First-principles data

Compound	Space group	Method	Result	experiment
trigonal Pb3SiGe4	No. 156	PBE	calculated density 6.814 g/cm3; mean NN distance 2.636 Å; lattice parameter a 3.909 Å; lattice parameter c 17.32 Å; average of the 4 shortest interatomic distances from the Pb site 3.223 Å	-
tetragonal BaCaSn2O6	No. 123	r²SCAN	calculated density 6.251 g/cm3; mean NN distance 2.204 Å; lattice parameter a 5.774 Å; lattice parameter c 4.070 Å; average of the 12 shortest interatomic distances from the Ca site 2.857 Å	-
bixbyite Al2O3	-	r²SCAN	calculated density 3.869 g/cm3; mean NN distance 1.857 Å; lattice parameter a 8.880 Å; average of the 6 shortest interatomic distances from the Al site 1.915 Å	Al2O3 (phase not stated): density = 3.98 g/cm³
cubic HfO2	No. 205	PBEsol	calculated density 10.38 g/cm3	HfO2 (phase not stated): density = 10.108 g/cm³ (X-ray diffraction)